Calculated properties

MS0 predicts that trigonal PbZn3SSe3 [P3m1] (in the PbCd3SSe3 lattice) has a hole mass (harmonic mean over directions) of 0.831 m_e.
rVV10 gives trigonal HfVS2Se2 [P-3m1] a lowest optical phonon at the zone centre (negative if imaginary) of 26.05 cm⁻¹.